Computed values

Within r2SCAN on HSE06 geometries, the complex formed by N in an interstitial position and O in an interstitial position in elemental silicon-I (charge 0, spin 1/2, about Cs symmetry, nucleus: Si with 1 N at 1.75 Å and 3 Si at 2.32 to 2.42 Å, 2.72 Å from the atom with the most spin) (remark: this charge is never the stable one) is found to have a N↑ − N↓ in the atom's Voronoi cell of 0.024 electrons.